Simulation summary

When Au$_3$Ba$_3$O [C2/m] is calculated with r2SCAN, the energy of formation is -1.29 eV/atom.
We ran r2SCAN on La4Sn [Imma] and found that its energy of formation is -0.38 eV/atom.